{"compound": "zinc-blende ZnTe", "method": "DFT-PBEsol", "isotropic on-site force constant of Zn [eV/Å²]": 5.5}